* BaPt4Si4 in I4/m: HSE06 calculated energy band gap 0.00 eV
* NiGaF6 in R-3, (10-10) surface, 7.1 Å film: r2SCAN (remark: doubtful) specific surface energy 0.66 J/m2
* La5CS4, slab cut parallel to the (110) plane, about 13 Å thick ({210} on the underlying cubic axes): vdW-DF2 vacuum work function 2.82 eV
* cesium tetrafluoroantimonate(III) (CsSbF4) in C2, monoclinic, substitutional O impurity at the F site (OF) (1-fold site), 1 in 16: DD-PBE0 calculated energy gap between occupied and unoccupied states 4.680 eV, total spin moment ms of the cell 1 μB, maximum site-projected spin moment 0.193 μB
* TlCoCl3 in P63/mmc, (10-10) surface, 5.9 Å film: r2SCAN (remark: doubtful: the reference from which the result counts may be unsound) specific surface energy 0.07 J/m2
* β-aluminum titanate, substitutional Zn impurity at the Ti site (ZnTi), 1 in 6: vdW-DF2 (remark: doubtful: it includes the strain energy of another functional's geometry) ΔE_sub 8.92 eV
* ordered Ta0.5Nb0.5W3 in Pmmm, orthorhombic: r2SCAN atomic volume 16.3 Å3/atom
* Cs3K3H4F2 in C2, monoclinic: SCAN+rVV10 (remark: doubtful) CBM effective mass 0.81 m0
* NbMn2 Laves phase: r2SCAN lattice parameter a 4.782 Å, length of lattice vector c 7.824 Å; vs expt.: a = 4.872, c = 7.975 Å (C14)
* (010) RuSb surface in Pnma, orthorhombic, 5.7 Å film: PBEsol average DOS within approximately ±0.4 eV of the Fermi level 1.167 states/eV per atom
* Ca2Ni6GeC in R-3m, rhombohedral, substitutional Ag impurity at the Ni site (AgNi), 1 in 24: v2-sregTM average DOS within approximately ±0.4 eV of the Fermi level 0.529 states/eV per atom
* (010) Pt3In2Sb surface in Cmcm, orthorhombic, 7.1 Å film: HSE06 (remark: doubtful) vacuum work function 4.29 eV
* Zr4Au3In in P4/mmm, tetragonal, neutral antisite In on the Zr sublattice (InZr), 32-atom cell, from the pure elements: r2SCAN ΔEf 0.30 eV
* ordered Sc2S0.5Se2.5 in C2/m, monoclinic, neutral antisite S on the Se sublattice (SSe) (site 1 of 3), 30-atom cell: HSEsol average DOS within approximately ±0.4 eV of the Fermi level 0.032 states/eV per atom
* (11-20) BaCuSi surface in P-6m2, hexagonal, 10.3 Å film: PBEsol vacuum work function 2.96 eV
* (100) ScZr2In3 surface in Cmmm, orthorhombic, 13.2 Å film: LDA (remark: doubtful: it includes the strain energy of another functional's geometry) specific surface energy 1.42 J/m2
* V13Pd3 in Amm2, orthorhombic, neutral vanadium vacancy (Vac_V) (site 1 of 7), 32-atom cell: HSE06 average DOS within approximately ±0.4 eV of the Fermi level 0.790 states/eV per atom
* (100) Na2MgSnSe4 surface in I-4, tetragonal, 13.8 Å film: LDA conduction band minimum below the vacuum level 4.34 eV
* (001) KHgSe surface in C2/m, monoclinic, 21.7 Å film: PBEsol calculated lowest direct bandgap 0.871 eV
* Ga5Al3N7P in Cm, monoclinic: r2SCAN lattice parameter a 11.97 Å, b lattice parameter 3.233 Å, length of lattice vector c 11.20 Å
* cadmium silicon phosphide chalcopyrite, substitutional Ti impurity at the Cd site (TiCd), 1 in 10: HSE06 ΔE_sub -0.48 eV
* Nb8Pt in I4/mmm, tetragonal: PBEsol atomic volume 17.2 Å3/atom
* Mo4S5Se2Te, sheet: r2SCAN+rVV10 (remark: doubtful) E_vac − E_VBM 5.54 eV
* ordered GaAs0.625Sb0.375 in Pmm2, orthorhombic, substitutional Te impurity at the As site (TeAs) (site 1 of 4), 1 in 10: HSE06 (remark: doubtful: it includes the strain energy of another functional's geometry) ΔE_sub 0.94 eV